Calculated properties

Cs2CdCr4O14·2H2O [P-1, #2] by DFT (r2SCAN) → hole effective mass at 6° from the b axis 5.3 m_e, effective hole mass 6° away from the [101] direction 8.9 m_e, effective hole mass 13° away from the [10−1] direction 48 m_e
Li4BiScO6 [C2, #5] by DFT (r2SCAN) → ΔE_hull 20 meV per atom, crystal binding energy relative to isolated atoms 4.65 eV/atom, ρ_calc 5.12 g/cm3, formation energy per atom including spin-orbit coupling -2.141 eV/atom
Y3MgIr2PtZn2 [Amm2] by DFT (r2SCAN) → Re εr at 633 nm wavelength -6.4, dielectric loss factor ε″ at 633 nm wavelength 19
Cu2GaSe3 [Imm2] by DFT (r2SCAN) → G 25.2 GPa, elastic modulus (E) 67.6 GPa, Poisson's ratio 0.34, ρ_calc 5.65 g/cm3, bulk modulus of elasticity 71.4 GPa, universal anisotropy 0.97